DFT results

gaseous SbMe2, name: dimethylantimony by binary-encounter-Bethe (BEB) theory on Hartree-Fock orbitals with an ωB97M-V threshold (remark: not checked against measurements) => maximum of the total ionization cross section σ_ion(E) for electron collisions 11.1 Å², electron energy at the ionization cross section maximum 61 eV
lone W adatom on the Ni-alloyed Ru(0001) surface, with Ni in 25% of top-layer sites by transition-state theory on r2SCAN+rVV10 (remark: not checked against measurements; the added element's arrangement is assumed) => surface-diffusion hop rate per path, lowest-barrier direction, 25 °C 0.018 s⁻¹, surface-diffusion hop rate per path, lowest-barrier direction, 100 °C 13 s⁻¹, surface-diffusion hop rate per path, lowest-barrier direction, 250 °C 22000 s⁻¹, surface-diffusion hop rate per path, lowest-barrier direction, 400 °C 1.4e+06 s⁻¹
gas-phase dissociative ionization e⁻ + LaCl2(NMe2) → LaCl(NMe2) + Cl⁺ + 2 e⁻ by B2GP-PLYP-D3(BJ)//ωB97X-D3(BJ) (remark: not checked against measurements) => 0 K thermochemical threshold energy 18.24 eV
wurtzite GaN co-doped with Li (2.08% of cation sites) and Hf (4.17% of cation sites), zero pressure, one Ga45Hf2LiN48 SQS by r2SCAN+rVV10 (remark: not checked against measurements) => ε11^S (static, ⊥ c) 9.79, static dielectric constant parallel to c at constant strain, ε∥^S 11.03
TiN(100) (clean surface), reaction benzaldehyde → C7H5O* + H* (by C-H scission, with the H going to the surface's N), 1.16 nm² periodic slab model by optB88-vdW//r2SCAN+rVV10 (remark: r2SCAN+rVV10 missed its lab check on barriers) => activation energy from the adsorbed state 2.04 eV, ΔE‡ relative to the separated reactants -0.01 eV
the gas-phase dissociation ZnCl2(thf) → ZnCl2 + THF, thf: tetrahydrofuran by B2GP-PLYP-D3(BJ)//ωB97X-D3(BJ) (remark: not checked against measurements) => bond dissociation energy (BDE) at 0 K 0.84 eV
gaseous SnH3(SMe)⁻, doublet, anion of: trihydrido(methanethiolato)tin by ωB97X-D3(BJ) => min. Sn-H distance (centre to ligand) 1.751 Å, maximum Sn–H distance (central atom to ligand) 1.832 Å, r(Sn-S) 2.675 Å, narrowest H–Sn–H angle 97 degrees, widest H–Sn–H angle 102 degrees, smallest angle subtended at tin by its hydrogen and sulfur neighbours 92 degrees
adsorbed H atom on the Al-terminated RuAl(100) surface precovered with 5.6 CH3/nm², periodic surface cell of 1.07 square nanometres by r2SCAN+rVV10//rev-vdW-DF2 (remark: the same calculation in rev-vdW-DF2 missed its lab check on clean surfaces) => formation energy w.r.t. H2 gas -0.38 eV, change in adsorption energy relative to the clean surface (positive = weaker binding) -0.28 eV
Cl-terminated Si(001)-(2×1) under −3.0% biaxial strain, reaction SiCl2(g) + Cl* → SiCl3* (insertion in a surface bond) at a surface Si atom, 2.22 nm² simulation cell by HSE06-D3(BJ)//r2SCAN+rVV10 (remark: not checked against measurements) => activation barrier relative to the adsorbed state 0.43 eV, ΔETS with reactants at infinite separation as reference 0.05 eV, reverse activation barrier Ea(rev) 1.56 eV, overall activation energy, largest rise from any state to a later one 0.43 eV
amorphous InGaZnO4, O atom (bonded to 1 In, 1 Ga and 1 Zn; to 1 Ga and 2 Zn without the defect; 3.00 Å from the defect) at an O vacancy holding one H (charge +1; as H on metal; the missing O was bonded to 1 Ga and 2 Zn; nearest metals Zn at 1.9 Å, Zn at 2.1 Å, Ga at 2.1 Å, Zn at 2.8 Å and In at 3.3 Å) by DFT (r2SCAN) (remark: not checked against measurements; a learned potential made the glass; includes a lasting rearrangement of the glass; without the cell's charged background, about 0.2 eV higher per unit of positive charge; with the core hole its sign may differ) => O 1s XPS binding energy shift (initial-state approximation) referenced to the mean of all O sites in the defect-free film -0.42 eV, initial-state oxygen 1s core-electron binding energy minus that of the same atom without the defect -0.01 eV
dissociation of adsorbed OH into adsorbed H and O on Ni/Si-terminated NiSi(111) by optB88-vdW//rev-vdW-DF2 (remark: not checked against measurements) => ΔE of reaction with adsorbates at infinite separation -0.56 eV
disilicon dinitride oxide (Si2N2O) (space group Cmc2_1), Al_{Si} defect, spin-polarized, total moment 2 μB at charge state +1 and 1 μB at charge state 0 by DD-r2SCAN (remark: such values missed their lab check) => effective phonon energy at charge +1, +1/0 configuration coordinate 64 meV, Franck–Condon relaxation energy in charge state 0 after a vertical transition from charge state +1 1.19 eV, Huang–Rhys factor S for relaxation in charge state 0 from the geometry of charge state +1 15, effective phonon energy at charge 0, +1/0 configuration coordinate 74 meV, emission linewidth at 0 K for electron capture by the +1 charge state 0.73 eV
beta-silicon nitride, P_{Si}–C_{Si} pair, q = -1 by DFT (r2SCAN) => Bader charge of one N atom 1.4 Å from the defect center -2.15 e, average partial charge from Bader analysis of 2 nitrogen atoms 1.9 Å away from the defect center -1.90 e, average partial charge from Bader analysis of 2 nitrogen atoms 2.4 Å away from the defect center -2.25 e, Bader charge of one N atom 2.7 Å from the defect center -1.90 e, Bader charge of one Si atom 2.9 Å from the defect center 3.09 e, Bader charge of one Si atom 3.0 Å from the defect center 3.07 e
amorphous HfO2 surface with an OH density of 6.7 nm⁻², reaction O-H* + MoO2Br2 → O-MoO2Br* + HBr, 1.19 nm² periodic slab model by ωB97M-V//r2SCAN+rVV10 (remark: r2SCAN+rVV10 missed its lab check on barriers; one patch of a glass that a learned potential made) => activation energy from the adsorbed state 1.07 eV, ΔE‡ relative to the separated reactants -0.98 eV
gas-phase reaction BiCl2 → BiCl + Cl by CCSD(T)//PBE0-D3(BJ) (remark: not checked against measurements; spin-orbit coupling is treated only roughly) => bond-breaking enthalpy at 298 K 248.2 kJ/mol
initially bare MgO(100), after adsorbing 8.5 HCl per nm², reaction HCl(g) → HCl(surface, split or whole), 1.41 nm² cell by r2SCAN+rVV10 (remark: not checked against measurements; a rebuilt layer, which a real surface needn't reach) => cumulative average reaction energy up to this coverage, starting from zero -1.31 eV, average reaction energy from 5.7 per nm² to this coverage -1.13 eV
wurtzite GaN co-doped with Be (25% of cation sites) and Hf (25% of cation sites), single-domain, fully relaxed Ga24Be12Hf12N48 supercell, one special quasi-random structure by DFT (LDA) (remark: not checked against measurements) => e33 piezoelectric coefficient 1.69 C/m2, e31 piezoelectric coefficient -0.46 C/m2, e15 piezoelectric coefficient -0.16 C/m2, e31,f piezoelectric coefficient of a substrate-clamped film -1.28 C/m2
amorphous In-Ga-Zn oxide (In:Ga:Zn = 1:3:6), Zn atom (bonded to 3 O and 1 H; to 4 O without the defect; 1.84 Å from the defect) at an O vacancy holding two H (charge 0; as two H on metals; the missing O was bonded to 1 Ga and 3 Zn; nearest metals Ga at 1.9 Å, Zn at 2.0 Å, Zn at 2.0 Å, Zn at 2.3 Å and Ga at 3.4 Å) by LAK on r2SCAN geometries (remark: such values missed their lab check; a learned potential made the glass; the sign means little, as η is near 1) => zinc-67 quadrupolar coupling C_Q -24.1 MHz
the gas-phase dissociative electron attachment e⁻ + ScHEt2 → ScHEt⁻ + C2H5 by r2SCAN-D4//ωB97X-D3(BJ) (remark: not checked against measurements) => 0 K thermochemical threshold energy 2.00 eV
gaseous AsCl2(NEtMe), name: dichloro(ethylmethylamino)arsine by ωB97X-D3(BJ) => As Hirshfeld charge 0.35 e, minimum Hirshfeld charge on a single Cl atom -0.18 e, highest Hirshfeld charge on any Cl atom -0.14 e, net charge on the NEtMe moiety from Hirshfeld population analysis -0.03 e
gaseous TaF(OH), name: fluoro(hydroxo)tantalum by ωB97M-V without VV10//ωB97X-D3(BJ) (remark: a ground state's spin is unsure) => μ_tot 2.69 D
trivalent silicon center (three Si-Si back bonds) plus added hydrogen near the (001) Si/Al2O3 boundary, at a depth of 0.9 Å in Si, measured from interface 1 between its upper (001) face and Al2O3 by DFT (r2SCAN) (remark: one site in one model; a lower structure may be missing; the same calculation in HSE06 missed its lab check) => binding energy (positive = bound) relative to interstitial H located 7.9 Å into the Si, with the Fermi level at the Si valence band maximum 1.91 eV, BE vs. interstitial H at depth 7.9 Å in Si (EF at Si midgap, positive = bound) 2.29 eV, binding energy with respect to the hydrogen interstitial 7.9 Å deep in the silicon (positive when bound) for a Fermi level at the silicon conduction band edge 1.88 eV
intermetallic SrAg5 (space group P6/mmm), r2SCAN-optimized geometry by hybrid DFT (HSE06) => specific Sharvin conductance, (0001) plane 0.759 ×10¹⁵ S/m², specific Sharvin conductance, (10-10) plane 0.534 ×10¹⁵ S/m², specific Sharvin conductance, (11-20) plane 0.546 ×10¹⁵ S/m², specific Sharvin conductance, (10-11) plane 0.701 ×10¹⁵ S/m²
an isolated pair of neutral Ni and Ta atoms, lowest electronic state found, head-on collision, by centre-of-mass energy by scalar-relativistic MP2 (remark: not checked against measurements; less sure, as one determinant describes the pair poorly) => classical turning point at 300 eV 0.846 Å